crystal & system & method & remark & binding energy against the free atom (positive if bound) [eV] \\
\hline
a single Zn adatom on Si(100)-(2×1), with one H on each dimer atom & unreacted with the surface & HSE06+D3(BJ)//r²SCAN+rVV10 & the same calculation in r2SCAN+rVV10 missed its lab check & 0.44 \\